First-principles data

r2SCAN with half a core hole run on amorphous In-Zn oxide (In:Zn = 2:1), O atom (neighbours Zn at 1.92 Å (which has 4 O), In at 2.07 Å (6 O), In at 2.09 Å (5 O)), defect-free, quenched sample 4, 1 eV broadening, energy scale calibrated to ZnO's measured peak (remark: not checked against measurements; a learned potential made the glass) finished: O K-edge absorption intensity at the top of peak 1 of 2 (as a cross section) = 0.81 Mb, O K-edge XANES peak height (absolute cross section, 2nd of 2 peaks) = 1.04 Mb
PBEsol on HSE06 geometries run on rutile titanium dioxide (P4_2/mnm), Mo_Ti, charge -1, spin 3/2, about D2h symmetry, nucleus: O with 2 Ti at 1.90 to 1.92 Å and 1 Mo at 2.06 Å, 2.06 Å from the atom with the most spin, mean of 4 alike finished: ¹⁷O Fermi contact term = 2.17 MHz, anisotropic ¹⁷O hyperfine coupling constant b (A∥ = a + 2b) = 1.15 MHz, ¹⁷O NQCC = 1.35 MHz, N↑ − N↓ in the atom's Voronoi cell = 0.062 electrons
r2SCAN on r2SCAN+rVV10 geometries run on (OH + H)/Si0.5Ge0.5(100) (Si–OH and Ge–H on each dimer, alternate sides of the row), Zr atom (in C8H25N4Zr; bonded to 4 N, and to O of the surface) of reacted Zr(NMe2)4 (turned into C8H25N4Zr (with H from the slab, on O)), 0.82 nm⁻² coverage (remark: one random arrangement of the alloy; other products may be lower; less sure, as electrons probably drifted into a level that the hole pulls down) finished: Q_Bader of Zr (final state, incl. core-hole charge) = 2.37 e, Bader electrons gained by the adsorbate upon core-hole creation (overestimates the charge transfer) = 0.26
r²SCAN run on rock-salt magnesium oxide, Ti_Mg–Na_Mg, charge-state-specific ground-state geometry (remark: not checked against measurements) finished: V_rel (q = -1, E_F = VBM) = 8.8 Å3, relaxation volume for q = -1, E_F at the CBM = -1.0 Å3
PBEsol run on isolated Mo adatom on strained Pt(111) (in-plane ε_xx = ε_yy = −3%) (remark: the same calculation in r2SCAN+rVV10 missed its lab check on metal adatoms; functionals disagree on its spin) finished: adatom binding energy relative to the free atom (negative = bound) = -4.946 eV
rev-vdW-DF2 run on α-cristobalite SiO2(101) with 4.9 single silanols per nm², band of the Si-O stretch of OH bonded to Si (mixed with the motion of the slab's own bonds; bend of OH bonded to Si; the higher in wavenumber of 2 such; 6 modes per cell) at the reacting site before the step O-MoOCl3* + H2O → O-MoOCl2(OH)* + HCl (earlier: MoOCl4 binds at O-H and loses Cl as HCl), 1.6 nm² cell (remark: such values missed their lab check in r2SCAN+rVV10) finished: intensity-weighted band center in the harmonic approximation = 946 1/cm
LAK on r2SCAN geometries run on a-InGaZnO (In:Ga:Zn = 2:1:3), O atom (bonded to 2 In and 2 Zn; 2.80 Å from the defect) at interstitial H (charge -1; as H on metal; nearest metals In at 1.9 Å, In at 2.0 Å, In at 3.0 Å, Zn at 3.5 Å and Zn at 3.6 Å) (remark: such values missed their lab check; a learned potential made the glass; usually not the lowest form at this charge; includes a lasting rearrangement of the glass) finished: oxygen-17 quadrupolar coupling C_Q = -2.50 MHz
r2SCAN+rVV10 run on free-standing ZrO2 slab (parent phase: tetragonal P42/nmc, orientation: (001), cation layers: 2), planes indexed using lattice constants 3.6, 3.6, 5.2 Å, after adsorption of 2 H2O on each face of the 26 Å² cell (remark: not checked against measurements; it may have no barrier to the lower form; sensitive to the arrangement of H; only metastable) finished: interlayer spacing between cation layers 1 and 2 (numbered from the surface with the higher vacuum level) = 2.553 angstrom